First-principles data

orthorhombic zinc beryllium sulfide (ZnBe$_2$S$_3$) (Fdd2)
functional: r2SCAN
average Zn Bader charge: 0.95 e
average Be Bader charge: 1.68 e
average S Bader charge: -1.43 e